DFT results

CCSD(T)//ωB97X-D3(BJ) predicts that the gas-phase dissociation WHCl → WCl + H (remark: not checked against measurements) has a bond dissociation energy at 0 K of 2.96 eV.
CCSD(T)//ωB97X-D3(BJ) gives the gas-phase dissociation SiF(NHMe) → Si(NHMe) + F (remark: not checked against measurements) a bond dissociation energy at 0 K of 6.31 eV.